Simulation summary

We ran DFT-r2SCAN on TiMo2NbC4 (C2/m) and found that its E_form is -0.46 eV atom⁻¹.